Computed values

formula; symmetry; case; functional; remark; surface energy [J/m²]
AgTlO2 (silver thallium oxide); R-3m, rhombohedral; (11-20) face, t_film = 3.4 Å; DFT (r2SCAN); -; 0.55
YPd4Sb2 (yttrium palladium antimonide); P4_2/mnm, tetragonal; (0 0 1) face, t_film = 6.5 Å; DFT (r2SCAN); -; 1.19
MoAs2 (molybdenum diarsenide); C2/m, monoclinic; (1 1 0) face, t_film = 9.1 Å; DFT (r2SCAN); -; 1.12
Ca2W2N5 (calcium tungsten nitride); C2/m, monoclinic; (1 1 0) face, t_film = 14.0 Å; PET-OMat-S (machine-learned potential); -; 0.93
RhCu5; C2/m; (010) surface, 7.3 Å film; DFT (LDA); doubtful: it includes the strain energy of another functional's geometry; 2.28
Ca2Au2AsSb; P3m1, trigonal; (11-20) face, t_film = 6.8 Å; DFT (r2SCAN); doubtful: it includes the strain energy of another functional's geometry; 0.59
Cs2LiIrBr6 (cesium lithium iridium bromide); P-3m1, trigonal; (11-20) face, t_film = 14.9 Å; DFT (LDA); doubtful: it includes the strain energy of another functional's geometry; 0.18
Ga2BP3; Cm, monoclinic; (0 1 0) face, t_film = 5.4 Å; HISS; doubtful: it includes the strain energy of another functional's geometry; 1.09